First-principles data

Task: estimate the PBEsol result for monoclinic RuCo2NiSi8 (ruthenium cobalt nickel silicide) (C2/m) (under an applied pressure of 12 GPa).
Answer: N(E) within ~0.4 eV of E_F 0.322 states/eV per atom